Computed values

Task: estimate the HSE06 result for Cu3NbS2Te2 (Cmm2).
Answer: high-frequency dielectric constant 6.87, n 2.62, optical anisotropy Δn 0.216, optical reflectivity at photon energies below E_g 0.200 and electronic dipole polarizability 29.7 Å³ per formula unit